an As vacancy with added H near the interface of Al2O3 on Ga-terminated GaAs(001), 1.7 Å into the GaAs from interface 1, the upper cation-terminated (001) face of GaAs against Al2O3 / HISS (remark: one site in one model; one charge is only metastable; the passivant doesn't stay bonded at the defect; includes a wider rearrangement of the stack; its depth differs with its charge; the same calculation in HSE06 missed its lab check) / transition level above valence band of GaAs (+4/+2) -0.41 eV / transition level above valence band of GaAs (+3/+2) -1.33 eV / transition level above valence band of GaAs (0/-2) 1.77 eV